Calculated properties

electron-induced cleavage of a free GeCl₂(OH) molecule into neutral GeCl₂, the OH⁺ fragment ion and 2 outgoing electrons by r²SCAN-D4//ωB97X-D3(BJ) (remark: not checked against measurements) => thermochemical threshold energy at 0 K 15.29 eV